Calculated properties

PET-MAD-S 1.6 (machine-learned potential) predicts that trigonal ordered Cs1.5Na0.5Mo0.5W0.5O4 in P3m1, No. 156 (-0.5% biaxial strain in the (0001) plane) has an energy relative to the unstrained cell of 0.215 meV/atom and a mean in-plane stress, positive in tension of -0.338 GPa.
PBEsol gives monoclinic Mg2SnPbS2Se2 in Cm, No. 8 (remark: doubtful) a mean electronic relative permittivity of 10.94 and a long-wavelength refractive index (mean over directions) of 3.307.
HSE06 predicts that Y2Au2In in Cmmm (remark: without LO-TO splitting) has a top optical phonon of 150 cm⁻¹.
HSE06 predicts that defect chalcopyrite HgAl2Se4 has a calculated band gap of 2.46 eV.
LDA predicts that orthorhombic Hf2PtAl3 in Cmmm, No. 65 has a density of states within about 0.2 eV of the Fermi level of 0.536 states/eV per atom.
r2SCAN+SOC gives orthorhombic Ir6Zn3ZrAl2 in Immm, No. 71 (-0.75% biaxial strain in the (100) plane) a density of states within about 0.4 eV of the Fermi level of 0.230 states/eV per atom.
TASK predicts that rhombohedral Na2GeTeO6 in R-3, No. 148 has a mean electron mass of 0.56 electron masses.
SG4 predicts that trigonal Pd2AuIn2 in P3m1, No. 156 has a volume of 18.9 Å³ per atom.
HSE06 predicts that tetragonal WPtHg in P4/nmm, No. 129 (on the lattice of WPtAg) has a calculated band gap of 0.00 eV.
PBEsol predicts that tetragonal Hf2V in P4/nmm, No. 129 has a volume of 18.6 Å³ per atom.
PBEsol gives tetragonal RbMgAgTe2 in I-4m2, No. 119 (remark: doubtful: two programs disagree under PBEsol) a birefringence (extraordinary less ordinary index) of -0.124.
PET-MAD-S 1.6 (machine-learned potential) predicts that tetragonal AuNa2Ag in I-4m2, No. 119 has a volume of 20.1 Å³ per atom.
DSH gives AgZn2I5 in P1 a calculated band gap of 4.49 eV.
PBEsol predicts that cubic HfIrCo4 in F-43m, No. 216 has an elastic constant C44 of 105.8 GPa, a largest spin moment on one atom of 1.484 μB, a Poisson's ratio (Hill average) of 0.319, a longitudinal speed of sound in a polycrystal of 5.271 km/s, a transverse speed of sound in a polycrystal of 2.717 km/s and an elastic Debye temperature of 391.7 K.
r2SCAN predicts that orthorhombic ordered Al0.8Ga0.2P0.8As0.2 in Imm2, No. 44 has a hole mass (harmonic mean over directions) of 0.320 m_e.
HSE06 predicts that tetragonal Ta3Pd2 in I4/mmm, No. 139 (+2% biaxial strain in the (001) plane, other dimensions held) has a density of states within about 0.2 eV of the Fermi level of 0.559 states/eV per atom, an energy relative to the unstrained cell of 19.65 meV/atom and a mean in-plane stress, positive in tension of 8.928 GPa.